[DFT (r2SCAN)] Ti (P63/mmc), interstitial S, under 1 bar each of H2S and H2, if no compound forms (remark: not checked against measurements; beyond the dilute limit, so only a formal value): log10 of the sulfur solubility (atoms per host atom) at 100 °C = 22.5, log10 of the sulfur solubility (atoms per host atom) at 400 °C = 11.2, log10 of the sulfur solubility (atoms per host atom) at 800 °C = 6.1
[RPBE on rescaled r2SCAN geometries] TiAl₃ (I4/mmm), interstitial S, in equilibrium with H₂S and H₂ at 1 bar each, compound phases excluded (remark: not checked against measurements): log10 of the sulfur solubility (atoms per host atom) at 100 °C = -33.8, log10 of the sulfur solubility (atoms per host atom) at 400 °C = -20.1, log10 of the sulfur solubility (atoms per host atom) at 800 °C = -13.6
[PBEsol on rescaled r2SCAN geometries] Ru2Al3 (I4/mmm), interstitial S, under 1 bar each of H2S and H2, if no compound forms (remark: not checked against measurements): log10 of the sulfur solubility (atoms per host atom) at 100 °C = -31.8, log10 of the sulfur solubility (atoms per host atom) at 400 °C = -19.1, log10 of the sulfur solubility (atoms per host atom) at 800 °C = -13.1
[PBEsol on rescaled r2SCAN geometries] PtAl₂ (Fm-3m), interstitial S, S on the Pt site with the host atom pushed off it, p(H₂S) = p(H₂) = 1 bar, assuming no compound formation (remark: not checked against measurements; the lowest interstitial has a host atom off its site, which may take a high barrier to reach; in the undisturbed crystal it would dissolve less, bind to vacancies much more strongly and perhaps move faster; beyond the dilute limit, so only a formal value): log10 of the sulfur solubility (atoms per host atom) at 100 °C = 1.1, log10 of the sulfur solubility (atoms per host atom) at 400 °C = -0.2, log10 of the sulfur solubility (atoms per host atom) at 800 °C = -0.6
[PBEsol on rescaled r2SCAN geometries] Ta₂N (P-31m), interstitial S, S pushes one N aside and takes its lattice position, S₂ atmosphere at 1 bar, barring compound formation (remark: not checked against measurements; the lowest interstitial has a host atom off its site, which may take a high barrier to reach; in the undisturbed crystal it would dissolve less, bind to vacancies more strongly and perhaps move faster): log10 of the sulfur solubility (atoms per host atom) at 100 °C = -29.6, log10 of the sulfur solubility (atoms per host atom) at 400 °C = -18.8, log10 of the sulfur solubility (atoms per host atom) at 800 °C = -13.8
[DFT (r2SCAN)] WN (Pm-3m), interstitial S, S pushes one N aside and takes its lattice position, S₂ atmosphere at 1 bar, barring compound formation (remark: not checked against measurements; the lowest interstitial has a host atom off its site, which may take a high barrier to reach; in the undisturbed crystal it would dissolve less, bind to vacancies more strongly and perhaps move faster): log10 of the sulfur solubility (atoms per host atom) at 100 °C = -35.1, log10 of the sulfur solubility (atoms per host atom) at 400 °C = -21.6, log10 of the sulfur solubility (atoms per host atom) at 800 °C = -15.2
[DFT (r2SCAN)] TaN (P-6m2), interstitial S, S takes a site of N and pushes that atom out, under 1 bar each of H2S and H2, if no compound forms (remark: not checked against measurements; the small cell strains the interstitial, raising its energy): log10 of the sulfur solubility (atoms per host atom) at 100 °C = -96.6, log10 of the sulfur solubility (atoms per host atom) at 400 °C = -54.7, log10 of the sulfur solubility (atoms per host atom) at 800 °C = -35.2
[DFT (r2SCAN)] Pt (Fm-3m), S–vacancy complex, equilibrium vacancies, 1 bar S₂, compound formation excluded (remark: not checked against measurements; run without spin, though r2SCAN would give the crystal moments): log10 of the sulfur solubility (atoms per host atom) at 100 °C = -11.3, log10 of the sulfur solubility (atoms per host atom) at 400 °C = -7.9, log10 of the sulfur solubility (atoms per host atom) at 800 °C = -6.3